## tetragonal BiSn₄Te₃ [#139]
Meep, on r2SCAN+rVV10 results
photomask dense-line image contrast: 94.7 %
mask-induced best-focus difference between two pitches: 7.9 nm